Simulation summary

1. Sr5SnSb2 [Cmcm]: HSEsol net magnetic moment 0.00 μB/atom
2. PON [I212121]: r²SCAN shear modulus 60 GPa, Young's modulus 133 GPa
3. Mn2Fe2BAs2 [I4/m]: r²SCAN volume 12.6 Å³/atom
4. Ga2S3 [P-3m1]: G0W0 from r2SCAN computed band gap by G0W0 2.86 eV; vs measured: Ga2S3 (Cc): band gap 3.2 eV
5. MoSb2S [P-1]: r²SCAN bulk modulus 48 GPa
6. ZrTiNbO6 [P2_1/c]: r²SCAN (remark: the magnetic order is undecided) largest atomic moment 0.42 μB, magnetisation 0.12 T, size of the spin polarisation at Fermi level 100 %, lead of parallel spins over the best other order 2 meV per magnetic atom
7. Lu5Ta2N5 [I4/mmm]: r²SCAN density 12.63 g/cm³, energy above competing phases 73 meV/atom, cohesive energy 6.78 eV/atom, states at Fermi level 0.38 per eV per atom
8. GaB2 [P6/mmm]: r2SCAN+rVV10 formation energy 0.39 eV/atom
9. La2O2(CN2) [P-3m1]: DD-r2SCANH with spin-orbit coupling computed band gap 5.89 eV
10. RaTiN2 [P4/nmm]: r2SCAN+rVV10 net magnetic moment 0.00 μB/atom
11. Na3SbO4 [P2/c]: r²SCAN shear modulus 51 GPa, Young's modulus 126 GPa
12. MgIn10Se10S6 [R-3m]: r²SCAN electronic permittivity by r2SCAN 8.07